Calculated properties

[DFT (PBEsol)] GeSiO₄ (Cmmm), (100) slab, 6.1 Å film: ionization energy = 8.21 eV
[DFT (PBE)] 2H delafossite copper(I) gallium oxide, V_Ga× center, 32-atom cell, from the pure elements (remark: doubtful: it includes the strain energy of another functional's geometry): defect formation energy = 6.66 eV
[DFT-LDA] δ-titanium dihydride, V_H× center, 48-atom cell: density of states within about 0.4 eV of the Fermi level = 0.488 states/eV per atom
[HSEsol] ZnMgSSe (P3m1), (112̄0) slab, 8.1 Å film: computed smallest direct gap = 3.538 eV